Si(nPr)(OMe)3 adsorbed on bare TiN(100), molecular adsorbate, areal density 0.56 nm⁻² by rev-vdW-DF2 => shortest adsorbate–surface O–Ti distance 2.08 angstrom